Calculated properties

crystal	symmetry	theory	result
TlGa2VSe6	P1, #1	r2SCAN+rVV10	net magnetization 0.0 μB per atom
Sr2N	R-3m, #166	phonons alone in PBEsol, at 300 K	electron λ_mfp(300 K) 38.8 nm
M'-type LuTaO4	-	HSE06	calculated minimum direct energy gap 6.07 eV
ordered Hf0.5Zr0.5	Pmma, #51	PBEsol	electron-phonon resistivity at 300 K 38 μΩ cm
Zr6RuBi2	P-62m, #189	anisotropic Eliashberg theory in PBEsol	anisotropic Eliashberg Tc 5.5 K
ErMg3	Fm-3m, #225	r²SCAN	calculated density 4.17 g/cc; total DOS at the Fermi energy 0.47 per eV per atom
Na5LuMo4O16	I4_1/a, #88	HSE06	calculated band gap 5.3 eV
La2CI2	R-3m	HSE06	calculated band gap 1.0 eV